titanium (Ti) (space group P6_3/mmc, no. 194), free-standing 0.44 nm diameter [0001] nanowire, 4 atoms per repeat, in a competing spin state with moments of up to 1.11 μB that sum to 3.16 μB by r²SCAN (remark: a lower magnetic state may have been missed; magnetic here, unlike the bulk, perhaps spuriously) -> relative energy per cell of 4 atoms (reference spin state: largest moment 0.64 μB, sum of moments 1.93 μB) 0.067 eV